Calculated properties

| crystal | symmetry | case | functional | remark | result |
|---|---|---|---|---|---|
| one W atom on unsupported monolayer 1H-MoS2 with a 21.8° tilt boundary of pentagon-heptagon pairs, Mo-Mo bonded | - | - | r2SCAN+rVV10 | not checked against measurements; leaving the opening costs more | E_b for penetration through the sheet, from the most stable site 0.66 eV |
| gas-phase ion-pair formation e⁻ + Nb(NtBu)Cl3 → NbCl3⁻ + NtBu⁺ (rearranged) + e⁻ | - | - | r2SCAN-D4//ωB97X-D3(BJ) | not checked against measurements; the double hybrid and the other functionals disagree | reaction threshold energy from thermochemistry at 0 K 9.46 eV |
| bixbyite In2O3 | Ia-3 | interstitial Si | DD-RSH-CAM | this charge state isn't settled | shortest Si–O bond length, q = +4 1.60 Å |
| (0001)-oriented β-Si3N4 functionalized with OH (6.0 nm⁻²) and NH (6.0 nm⁻²) | - | ordered monolayer of the silanetriol C10H7F17O3Si (O-H* + R-Si(OH)3 → O-Si(OH)2R* + H2O, R = 1H,1H,2H,2H-perfluorodecyl), areal density 2 nm⁻², 1-molecule supercell | optB88-vdW on rev-vdW-DF2 geometries | this kind of calculation missed its lab check; such changes were mostly too negative; the silanes aren't cross-linked | work function shift ΔΦ on coating (vacuum-level step, excluding band bending) -1.11 eV |
| Y:ZrO2 (polar Pca2_1, 12.5% cation substitution, dopants clustered on adjacent sites, compensating vacancies on 3.12% of O sites) | - | relaxed lattice, Zr28Y4O62 simulation cell | HSE06 | not checked against measurements; the polar phase is strongly distorted | calculated band gap (counting any defect levels) 5.4 eV |
| Al | Fm-3m | cleavage along a (111) plane doped with Mo at Al sites, Mo areal density 3.63 nm⁻², i.e. 1 per 4 in-plane primitive cells, uncharged cell, interlayer spacing 2.30 Å at the cut | PBEsol on rescaled r2SCAN geometries | the same calculation in r2SCAN missed its lab check | E_seg per Mo atom (bulk → relaxed cleavage surface, negative values weaken cohesion) 0.57 eV; relative change in relaxed cleavage energy compared with the pristine crystal 16.8 % |
| ferroelectric orthorhombic HfO2 | - | Ti substituting for Hf, spin magnetic moments of 1 and 0 μB in charge states +1 and 0, respectively | DD-r2SCAN | the same atoms are lower as another defect; from an extrapolated curve; such barriers missed their lab check, and real ones can be far lower | classical hole-capture energy barrier from the crossing of the configuration-coordinate curves, initial charge 0 0.02 eV; Marcus barrier for hole capture in charge state 0 0.03 eV |
| gas-phase reaction SnMe2(NMe2)2 → SnMe(NMe2)2 + Me | - | - | PBE0-D3(BJ) | - | reaction enthalpy for bond cleavage at 298 K 258.6 kJ/mol; entropy of reaction at 298 K and 1 bar 158 J/(mol K) |
| [Si(CF3)]⁻ → CF3 + Si⁻ (gas phase) | - | - | ωB97M-V//ωB97X-D3(BJ) | not checked against measurements | E_diss at 0 K 3.41 eV |
| B2LuOs3 | P6/mmm | crystal structure from r2SCAN | r2SCAN with spin–orbit coupling + Boltzmann transport with a constant mean free path | not checked against measurements | transverse Lorentz-force magnetoresistance Δρ/ρ (mean over three axes, B × MFP = 100 T nm) 1.8 %; transverse Lorentz-force magnetoresistance Δρ/ρ (mean over three axes, B × MFP = 1000 T nm) 42 %; three-axis-averaged longitudinal orbital magnetoresistance at Bλ = 100 T·nm 0.49 %; three-axis-averaged longitudinal orbital magnetoresistance at Bλ = 1000 T·nm 13 % |
| anatase TiO2 with 1 In for Ti and 1 V for Ti in 8 formula units | - | lowest arrangement found, stress-free, space group Cmm2, the ideal anatase cell's axes a ≤ b | PBEsol on r2SCAN+rVV10 geometries | not checked against measurements | average BEC of Ti along a 7.00 e; mean titanium dynamical effective charge along the b axis 6.22 e; average c-axis Born charge of titanium 5.26 e; average BEC of In along a 4.14 e; mean indium dynamical effective charge along the b axis 4.11 e; average c-axis Born charge of indium 3.75 e |
| Al in place of an interfacial Ni atom in the NiAl(110)/Ru(0001) coincidence cell | - | a single antisite atom per 0.93 nm², 8:15 in-plane cell ratio, misoriented by 30°, Ru strained -0.2%/-2.2% | PBEsol | not checked against measurements; an idealized interface, with no sites tried inside the Ru | solute segregation energy to the energetically preferred site from a substitutional site in bulk NiAl (negative if bound) -1.45 eV |